Simulation summary

orthorhombic Ca₃MgIn intermetallic (Cmcm), (0 0 1) surface plane, 5.4 Å slab
functional: r²SCAN
electron work function: 2.93 eV